Calculated properties

4H-SiC (space group P63mc, No. 186), Mg atom occupying a Si lattice site complexed with a P atom occupying a C lattice site, 4H polytype, charge 0, spin 1/2, on the quasi-cubic site of C and the quasi-cubic site of Si, about Cs symmetry, nucleus: Mg with 4 C at 2.03 to 2.53 Å and 1 P at 2.34 Å, part of the defect, 2.13 Å from the atom with the most spin / DFT-HSE06 (remark: the isotropic part lacks core polarization) / magnesium-25 hyperfine interaction along the principal axis of weakest coupling: -4.20 MHz / principal value of A(²⁵Mg) with the second-largest magnitude: 5.23 MHz / magnesium-25 hyperfine interaction along the principal axis of strongest coupling: 5.39 MHz